Relaxed structures from a DFT study of the gas-phase ligand exchange TaH2I3 + BH3 → TaH3I2 + BH2I

They can include metastable forms and fragments. Learned potentials proposed many of the starting structures.

The reactants' complex (1 B, 5 H, 3 I and 1 Ta atoms, singlet), relaxed in ωB97X-D3(BJ):
10
pbc="F F F"
Ta 0.556 0.002 0.507
H 0.875 1.576 -0.133
H -1.021 -1.088 -0.291
I 1.865 -2.097 -0.39
I -0.922 -0.286 2.665
I 2.635 0.872 1.886
B -1.078 -0.033 -0.965
H 0.11 0.106 -1.403
H -1.922 0.063 -1.793
H -1.097 0.885 -0.083

An intermediate (1 B, 5 H, 3 I and 1 Ta atoms, singlet), relaxed in ωB97X-D3(BJ):
10
pbc="F F F"
Ta 0.692 -0.11 0.436
H 0.476 1.489 1.076
H 0.002 -1.577 1.059
I 2.417 -0.368 -1.523
I -2.064 0.313 1.083
I 2.266 -0.364 2.503
B -1.137 0.182 -0.952
H -0.234 1.067 -0.897
H -0.546 -0.935 -0.911
H -1.873 0.303 -1.873
